## ordered IrSn0.5Ge0.5Te4 (P-1)
PBEsol results
density: 8.438 g/cc
average nearest-neighbor distance ⟨dNN⟩: 2.690 Å
cell parameter a: 6.754 Å
unit-cell parameter b: 6.900 Å
unit-cell parameter c: 8.114 Å
mean nearest-neighbour (NN) distance of tin for a coordination number of 6: 2.917 Å

## ZnHgBeS3 (P3m1)
r2SCAN results
density: 5.215 g/cc
average nearest-neighbor distance ⟨dNN⟩: 2.244 Å
cell parameter a: 3.775 Å
unit-cell parameter c: 9.577 Å
average distance from the Be site to its 4 nearest neighbors: 2.216 Å

## ordered Ba0.5Sr0.5C2 (P-1)
r2SCAN results
density: 3.553 g/cc
average nearest-neighbor distance ⟨dNN⟩: 1.782 Å
cell parameter a: 4.515 Å
unit-cell parameter b: 7.458 Å
unit-cell parameter c: 7.956 Å
mean nearest-neighbour (NN) distance of barium for a coordination number of 8: 3.048 Å

## SrPdO3 (P6322)
HSE06 results
density: 5.300 g/cc
average nearest-neighbor distance ⟨dNN⟩: 2.106 Å
cell parameter a: 5.726 Å
unit-cell parameter c: 5.341 Å
average distance from the Sr site to its 6 nearest neighbors: 2.531 Å

## ordered Hf1.5Zr0.5NiGa3 (R3m)
r2SCAN results
density: 10.18 g/cc
average nearest-neighbor distance ⟨dNN⟩: 2.659 Å
cell parameter a: 5.186 Å
unit-cell parameter c: 24.42 Å
mean nearest-neighbour (NN) distance of hafnium for a coordination number of 16: 3.034 Å
mean nearest-neighbour (NN) distance of zirconium for a coordination number of 16: 3.038 Å

## CuLiS (P63/mmc)
r2SCAN results
density: 3.875 g/cc
average nearest-neighbor distance ⟨dNN⟩: 2.418 Å
cell parameter a: 3.852 Å
unit-cell parameter c: 6.841 Å
average distance from the Li site to its 12 nearest neighbors: 2.805 Å

## In4N3P (P3m1)
PBEsol results
density: 6.273 g/cc
average nearest-neighbor distance ⟨dNN⟩: 2.203 Å
cell parameter a: 3.659 Å
unit-cell parameter c: 12.15 Å
first-shell ⟨d⟩ at the In site: 2.193 Å

## 1T-SnSe2 (P-3m1)
HSE06+D3 results
density: 5.766 g/cc
average nearest-neighbor distance ⟨dNN⟩: 2.699 Å
cell parameter a: 3.813 Å
unit-cell parameter c: 6.329 Å
average distance from the Sn site to its 2 nearest neighbors: 2.699 Å
measured: density = 6.01 g/cm³ (trigonal), a = 3.81, c = 6.14 Å (single crystal)

## fluorite-type In2Au, +1.5% uniaxial strain along [110]
r2SCAN results
density: 9.945 g/cc
average nearest-neighbor distance ⟨dNN⟩: 2.842 Å
minimum first-shell distance around Au: 2.842 Å
longest Au–neighbour distance in the first coordination sphere: 2.857 Å
mean lateral strain ε_lat: -0.632 %
measured: unstrained In2Au (Fm-3m): density = 10.3 g/cm³

## ZrTiVN3 (P312)
r2SCAN results
density: 6.091 g/cc
average nearest-neighbor distance ⟨dNN⟩: 2.161 Å
cell parameter a: 5.224 Å
unit-cell parameter c: 5.354 Å
average distance from the V site to its 6 nearest neighbors: 2.196 Å

## BaLaAuO4 (I4mm)
r2SCAN results
density: 7.907 g/cc
average nearest-neighbor distance ⟨dNN⟩: 2.206 Å
cell parameter a: 3.860 Å
unit-cell parameter c: 15.15 Å
average distance from the Au site to its 6 nearest neighbors: 2.271 Å

## Be2TeO (Cmmm)
r2SCAN results
density: 4.659 g/cc
average nearest-neighbor distance ⟨dNN⟩: 1.884 Å
cell parameter a: 7.489 Å
unit-cell parameter b: 9.006 Å
unit-cell parameter c: 3.416 Å
mean nearest-neighbour (NN) distance of oxygen for a coordination number of 4: 1.756 Å

## V2Na2MgBaO8 (P-3)
HSE06 results
density: 3.880 g/cc
average nearest-neighbor distance ⟨dNN⟩: 1.892 Å
cell parameter a: 5.524 Å
unit-cell parameter c: 7.085 Å
average distance from the Na site to its 4 nearest neighbors: 2.402 Å

## WRuCN (I41md)
r2SCAN results
density: 12.10 g/cc
average nearest-neighbor distance ⟨dNN⟩: 2.021 Å
cell parameter a: 4.151 Å
unit-cell parameter c: 9.909 Å
average distance from the Ru site to its 6 nearest neighbors: 2.287 Å

## In2NbTi (P4/mmm)
r2SCAN results
density: 8.052 g/cc
average nearest-neighbor distance ⟨dNN⟩: 2.941 Å
cell parameter a: 4.159 Å
unit-cell parameter c: 4.417 Å
average distance from the In site to its 12 nearest neighbors: 3.002 Å

## ordered EuS0.25Se0.5Te0.25 (Cmmm)
PBEsol results
density: 7.063 g/cc
average nearest-neighbor distance ⟨dNN⟩: 2.952 Å
cell parameter a: 8.526 Å
unit-cell parameter b: 12.03 Å
unit-cell parameter c: 4.242 Å
average distance from the Eu site to its 6 nearest neighbors: 3.009 Å

## SnGaCuSe4 (I-4)
r2SCAN results
density: 5.357 g/cc
average nearest-neighbor distance ⟨dNN⟩: 2.447 Å
cell parameter a: 5.609 Å
unit-cell parameter c: 11.19 Å
average distance from the Ga site to its 4 nearest neighbors: 2.430 Å
measured: SnGaCuSe4 (tetragonal): density = 5.49 g/cm³ (directly measured)

## ordered In0.25Al0.75P0.5Sb0.5 (C2)
r2SCAN results
density: 4.035 g/cc
average nearest-neighbor distance ⟨dNN⟩: 2.479 Å
cell parameter a: 13.10 Å
unit-cell parameter b: 5.920 Å
unit-cell parameter c: 5.933 Å
β angle of the conventional unit cell: 116.3 °

## Au3YGe (P4mm)
r2SCAN results
density: 12.35 g/cc
average nearest-neighbor distance ⟨dNN⟩: 2.624 Å
cell parameter a: 4.208 Å
unit-cell parameter c: 5.712 Å
first-shell ⟨d⟩ at the Au site: 2.925 Å

## YAg2Zn2 (I4/mmm)
PBEsol results
density: 7.757 g/cc
average nearest-neighbor distance ⟨dNN⟩: 2.624 Å
cell parameter a: 4.054 Å
unit-cell parameter c: 11.34 Å
average distance from the Y site to its 16 nearest neighbors: 3.297 Å

## Ti2CuSb2P (Cm)
r2SCAN results
density: 6.615 g/cc
average nearest-neighbor distance ⟨dNN⟩: 2.630 Å
cell parameter a: 7.397 Å
unit-cell parameter b: 7.216 Å
unit-cell parameter c: 8.943 Å
β angle of the conventional unit cell: 114.1 °

## Mo2HfTaP4 (Amm2)
r2SCAN results
density: 8.988 g/cc
average nearest-neighbor distance ⟨dNN⟩: 2.482 Å
cell parameter a: 3.299 Å
unit-cell parameter b: 6.554 Å
unit-cell parameter c: 11.54 Å
average distance from the Hf site to its 6 nearest neighbors: 2.578 Å

## TiGeO4 (P21212)
r2SCAN results
density: 5.278 g/cc
average nearest-neighbor distance ⟨dNN⟩: 1.877 Å
cell parameter a: 4.441 Å
unit-cell parameter b: 4.817 Å
unit-cell parameter c: 5.426 Å
average distance from the Ti site to its 6 nearest neighbors: 1.961 Å

## In8Au3Ag (Pm-3m)
r2SCAN results
density: 9.385 g/cc
average nearest-neighbor distance ⟨dNN⟩: 2.853 Å
cell parameter a: 6.590 Å
mean nearest-neighbour (NN) distance of gold for a coordination number of 8: 2.853 Å
mean nearest-neighbour (NN) distance of silver for a coordination number of 8: 2.854 Å

## FeMgO2 (P4/mmm)
r2SCAN results
density: 4.866 g/cc
average nearest-neighbor distance ⟨dNN⟩: 2.112 Å
average distance from the Fe site to its 6 nearest neighbors: 2.123 Å

## Pd2Te (P63/mmc)
r2SCAN results
density: 9.651 g/cc
average nearest-neighbor distance ⟨dNN⟩: 2.696 Å
cell parameter a: 3.954 Å
unit-cell parameter c: 8.654 Å
average distance from the Pd site to its 7 nearest neighbors: 2.726 Å

## Au3O (P-31m)
r2SCAN results
density: 16.00 g/cc
average nearest-neighbor distance ⟨dNN⟩: 2.353 Å
cell parameter a: 5.416 Å
unit-cell parameter c: 4.958 Å
average distance from the Au site to its 2 nearest neighbors: 2.353 Å

## AlIn2P3 (Cm)
PBEsol results
density: 4.805 g/cc
average nearest-neighbor distance ⟨dNN⟩: 2.433 Å
cell parameter a: 5.361 Å
unit-cell parameter b: 5.176 Å
unit-cell parameter c: 8.865 Å
β angle of the conventional unit cell: 100.9 °

## IrScMgSi (F-43m)
r2SCAN results
density: 7.831 g/cc
average nearest-neighbor distance ⟨dNN⟩: 2.712 Å
cell parameter a: 6.262 Å
average distance from the Si site to its 8 nearest neighbors: 2.712 Å

## Bi2Ca2Sr3O2 (P-4m2)
HSE06 results
density: 5.409 g/cc
average nearest-neighbor distance ⟨dNN⟩: 2.673 Å
cell parameter a: 4.960 Å
unit-cell parameter c: 9.895 Å
mean nearest-neighbour (NN) distance of strontium for a coordination number of 2: 2.477 Å
mean nearest-neighbour (NN) distance of calcium for a coordination number of 2: 2.506 Å

## GaZn2Ti3 (P-3m1)
r2SCAN results
density: 6.212 g/cc
average nearest-neighbor distance ⟨dNN⟩: 2.677 Å
cell parameter a: 4.426 Å
unit-cell parameter c: 5.422 Å
first-shell ⟨d⟩ at the Ti site: 2.849 Å

## SbScSe2Te (Cm)
r2SCAN+D3(BJ) results
density: 5.386 g/cc
average nearest-neighbor distance ⟨dNN⟩: 2.720 Å
cell parameter a: 19.67 Å
unit-cell parameter b: 3.962 Å
unit-cell parameter c: 7.191 Å
β angle of the conventional unit cell: 95.53 °